DFT results

MgLi6I8 [Fm-3m] by HSE06@PBE => computed energy gap 4.40 eV